Simulation summary

Q: What does HSE give for an Ag substitutional in Si (most favourable atomic arrangement for each defect charge) (remark: the spin is unsure)?
A: The lowest diagonal component of the elastic dipole tensor in its principal axes, for charge state +1 and a Fermi level at the valence band edge (positive if it swells the crystal) is -2.1 eV, the P2 (principal elastic dipole components ordered P1 ≤ P2 ≤ P3, positive = expansive), q = +1, EF = E_VBM is 6.3 eV and the largest principal elastic dipole component, q = +1, Fermi level referenced to and set at the VBM (positive sign for lattice dilation) is 6.3 eV.

Q: What does HSEsol give for Re at the Ga position in GaN (most favourable atomic arrangement for each defect charge) (remark: not checked against measurements)?
A: The lowest diagonal component of the elastic dipole tensor in its principal axes, for charge state +1 and a Fermi level at the valence band edge (positive if it swells the crystal) is 0.5 eV, the P2 (principal elastic dipole components ordered P1 ≤ P2 ≤ P3, positive = expansive), q = +1, EF = E_VBM is 6.9 eV and the largest principal elastic dipole component, q = +1, Fermi level referenced to and set at the VBM (positive sign for lattice dilation) is 8.3 eV.

Q: What does HSE give for Li on Zn's site next to N on O's site in InGaZnO4 in P2/m (with its cations ordered, in its lowest form at each charge) (remark: the supercell may bias an open shell's anisotropy; not checked against measurements)?
A: The lowest diagonal component of the elastic dipole tensor in its principal axes, for charge state -1 and a Fermi level at the valence band edge (positive if it swells the crystal) is -2.9 eV, the P2 (principal elastic dipole components ordered P1 ≤ P2 ≤ P3, positive = expansive), q = -1, EF = E_VBM is 0.1 eV and the largest principal elastic dipole component, q = -1, Fermi level referenced to and set at the VBM (positive sign for lattice dilation) is 1.7 eV.

Q: What does r²SCAN give for Cr at the Si position in beta-Si₃N₄ in P6₃/m (most favourable atomic arrangement for each defect charge) (remark: the supercell may bias an open shell's anisotropy; not checked against measurements)?
A: The lowest diagonal component of the elastic dipole tensor in its principal axes, for charge state -1 and a Fermi level at the valence band edge (positive if it swells the crystal) is 7.0 eV, the P2 (principal elastic dipole components ordered P1 ≤ P2 ≤ P3, positive = expansive), q = -1, EF = E_VBM is 10.7 eV and the largest principal elastic dipole component, q = -1, Fermi level referenced to and set at the VBM (positive sign for lattice dilation) is 18.9 eV.

Q: What does DD-r²SCAN give for a N interstitial in AlN (most favourable atomic arrangement for each defect charge) (remark: not checked against measurements)?
A: The lowest diagonal component of the elastic dipole tensor in its principal axes, for charge state +1 and a Fermi level at the valence band edge (positive if it swells the crystal) is 9.4 eV, the P2 (principal elastic dipole components ordered P1 ≤ P2 ≤ P3, positive = expansive), q = +1, EF = E_VBM is 14.0 eV and the largest principal elastic dipole component, q = +1, Fermi level referenced to and set at the VBM (positive sign for lattice dilation) is 23.0 eV.

Task: estimate the HSE result for an O vacancy in θ-Al₂O₃ in C2/m (most favourable atomic arrangement for each defect charge) (remark: not checked against measurements).
Answer: lowest eigenvalue of the elastic dipole tensor in charge state 0 (positive for lattice expansion) -5.9 eV, intermediate eigenvalue of the elastic dipole tensor in charge state 0 (positive for lattice expansion) -1.4 eV and largest principal value of the elastic dipole tensor in charge state 0 (positive for lattice expansion) -0.3 eV

Task: estimate the HSE result for Pd on Hf's site in monoclinic HfO2 in P21/c (in its lowest form at each charge) (remark: the supercell may bias an open shell's anisotropy; not checked against measurements).
Answer: lowest diagonal component of the elastic dipole tensor in its principal axes, for charge state -1 and a Fermi level at the valence band edge (positive if it swells the crystal) -2.1 eV, P2 (principal elastic dipole components ordered P1 ≤ P2 ≤ P3, positive = expansive), q = -1, EF = E_VBM 3.5 eV and largest principal elastic dipole component, q = -1, Fermi level referenced to and set at the VBM (positive sign for lattice dilation) 7.4 eV

Q: What does HSE give for a Ru interstitial in 4H-SiC in P6₃mc (in the most stable geometry along its diffusion pathway) (remark: a rival form or path lies close; not checked against measurements)?
A: The lowest eigenvalue of the elastic dipole tensor in charge state 0 (positive for lattice expansion) is 24.1 eV, the intermediate eigenvalue of the elastic dipole tensor in charge state 0 (positive for lattice expansion) is 25.1 eV and the largest principal value of the elastic dipole tensor in charge state 0 (positive for lattice expansion) is 31.6 eV.

Task: estimate the GGA-PBEsol result for a He interstitial in beta-Ga₂O₃ (in the most stable geometry along its diffusion pathway) (remark: not checked against measurements).
Answer: lowest eigenvalue of the elastic dipole tensor in charge state 0 (positive for lattice expansion) 2.2 eV, intermediate eigenvalue of the elastic dipole tensor in charge state 0 (positive for lattice expansion) 5.7 eV and largest principal value of the elastic dipole tensor in charge state 0 (positive for lattice expansion) 7.2 eV

Task: estimate the DD-r²SCAN result for a Co substitutional in Ge (most favourable atomic arrangement for each defect charge).
Answer: lowest eigenvalue of the elastic dipole tensor in charge state 0 (positive for lattice expansion) -4.7 eV, intermediate eigenvalue of the elastic dipole tensor in charge state 0 (positive for lattice expansion) -4.7 eV and largest principal value of the elastic dipole tensor in charge state 0 (positive for lattice expansion) 1.7 eV

Task: estimate the GGA-PBEsol result for an Al interstitial in monoclinic ZrO₂ in P2₁/c (in the most stable geometry along its diffusion pathway) (remark: not checked against measurements).
Answer: lowest diagonal component of the elastic dipole tensor in its principal axes, for charge state +3 and a Fermi level at the valence band edge (positive if it swells the crystal) -3.8 eV, P2 (principal elastic dipole components ordered P1 ≤ P2 ≤ P3, positive = expansive), q = +3, EF = E_VBM 7.4 eV and largest principal elastic dipole component, q = +3, Fermi level referenced to and set at the VBM (positive sign for lattice dilation) 17.7 eV

Task: estimate the DD-r²SCAN result for Sb on Si's site in Si2N2O in Cmc21 (in its lowest form at each charge) (remark: not checked against measurements).
Answer: lowest diagonal component of the elastic dipole tensor in its principal axes, for charge state -1 and a Fermi level at the valence band edge (positive if it swells the crystal) 2.2 eV, P2 (principal elastic dipole components ordered P1 ≤ P2 ≤ P3, positive = expansive), q = -1, EF = E_VBM 14.5 eV and largest principal elastic dipole component, q = -1, Fermi level referenced to and set at the VBM (positive sign for lattice dilation) 28.1 eV

Task: estimate the DD-r²SCAN result for La at the Hf position in zircon-type HfSiO₄ (most favourable atomic arrangement for each defect charge) (remark: not checked against measurements).
Answer: lowest diagonal component of the elastic dipole tensor in its principal axes, for charge state -1 and a Fermi level at the valence band edge (positive if it swells the crystal) 27.8 eV, P2 (principal elastic dipole components ordered P1 ≤ P2 ≤ P3, positive = expansive), q = -1, EF = E_VBM 27.8 eV and largest principal elastic dipole component, q = -1, Fermi level referenced to and set at the VBM (positive sign for lattice dilation) 28.5 eV

Q: What does GGA-PBEsol give for a Ga interstitial in cubic diamond (C) (in the most stable geometry along its diffusion pathway) (remark: a rival form or path lies close; the same calculation in r2SCAN missed its lab check)?
A: The lowest diagonal component of the elastic dipole tensor in its principal axes, for charge state +1 and a Fermi level at the valence band edge (positive if it swells the crystal) is 34.9 eV, the P2 (principal elastic dipole components ordered P1 ≤ P2 ≤ P3, positive = expansive), q = +1, EF = E_VBM is 51.5 eV and the largest principal elastic dipole component, q = +1, Fermi level referenced to and set at the VBM (positive sign for lattice dilation) is 81.9 eV.